First-principles data

formula & space group & system & functional & remark & vertical emission energy if radiative (electron capture at charge 0) [eV] \\
\hline
monoclinic HfO$_{2}$ & P2$_{1}$/c & Sr-on-Hf substitution ($\mathrm{Sr_{Hf}}$), net spin 0 μB at charge 0 and 1 μB at charge -1, in a metastable form at charge 0 & HISS & one charge is never the lowest (negative U); such values missed their lab check & 0.12 \\